With LDA+U, we obtain for Bi2RuCoO6 (P4/mmm) a density of states N(E) averaged over approximately E_F ± 0.2 eV of 0.554 states/eV per atom, a spin polarization near the Fermi level of -45.22 % and a maximum local spin moment of 2.866 Bohr magnetons.

Calculations on cubic Li₂AuSb (#216) (on the lattice of Li2AgSb) with PBE yield a density of states N(E) averaged over approximately E_F ± 0.2 eV of 0.083 states/eV per atom.

With PBE, we obtain for Hf4TaC5 (R-3m) a density of states N(E) averaged over approximately E_F ± 0.2 eV of 0.209 states/eV per atom.

With LDA (VWN), we obtain for cubic Co₂FeCd (#225) a density of states N(E) averaged over approximately E_F ± 0.2 eV of 0.959 states/eV per atom, a mean Fermi velocity ⟨v_F⟩ of 2.572 10⁵ m/s, a spin polarization near the Fermi level of -57.49 % and a maximum local spin moment of 2.742 Bohr magnetons.

With PBE, we obtain for trigonal Cu₃PSb (#156) (at 2 GPa) a density of states N(E) averaged over approximately E_F ± 0.2 eV of 0.517 states/eV per atom.

Calculations on Sn2GeSi (Pmm2) (+1% biaxial strain in the (001) plane, other dimensions held) with PBEsol yield a density of states N(E) averaged over approximately E_F ± 0.2 eV of 0.060 states/eV per atom.

Calculations on tetragonal Sr₂RuNbO₆ (#123) with r²SCAN yield a density of states N(E) averaged over approximately E_F ± 0.2 eV of 0.184 states/eV per atom, a spin polarization near the Fermi level of -79.63 % and a maximum local spin moment of 0.916 Bohr magnetons.

With PBE, we obtain for TiAl2 (Cmmm) (-1.2% biaxial strain in the (001) plane) a density of states N(E) averaged over approximately E_F ± 0.2 eV of 0.430 states/eV per atom, a strain energy E_s of 3.134 meV/atom and an average in-plane stress (tensile positive) of -2.691 GPa.

With LDA (VWN), we obtain for WC-type tantalum nitride a density of states N(E) averaged over approximately E_F ± 0.2 eV of 0.038 states/eV per atom.

Calculations on orthorhombic W₂Ti₂Si₃Ge (#25) (-1% biaxial strain in the (010) plane) with SCAN yield a density of states N(E) averaged over approximately E_F ± 0.2 eV of 0.336 states/eV per atom.

Calculations on orthorhombic PtAgCuAl (#47) (+3.6% uniaxial strain along [001]) with PBEsol yield a density of states N(E) averaged over approximately E_F ± 0.2 eV of 0.371 states/eV per atom.

With r²SCAN+rVV10, we obtain for WNbS3Te (P3m1) a density of states N(E) averaged over approximately E_F ± 0.2 eV of 0.837 states/eV per atom.